First-principles data

WC gives Rb6O2ClBr (Cmmm) (remark: doubtful: it includes the strain energy of another functional's geometry) a heat of formation of -1.52 eV per atom. DFT-HSE06 gives CdAuF5 (P-1) a heat of formation of -1.62 eV per atom. SG4 gives trigonal PbMg5Se4Te2 (No. 156) a heat of formation of -0.85 eV per atom. DFT-PBEsol gives InGa3As3Sb (P3m1) a heat of formation of -0.19 eV per atom. rev-vdW-DF2 gives Mg2In2S3Te2 (P-3m1) a heat of formation of -0.86 eV per atom. MS-B86bl gives Ca3SiO (Imma) a heat of formation of -1.40 eV per atom. PET-OMat-S (machine-learned potential) predicts that YRhH6 (R-3m) has a heat of formation of -0.40 eV per atom. DFT-HSE06 gives tetragonal MgSc2Rh (No. 123) a heat of formation of -0.65 eV per atom.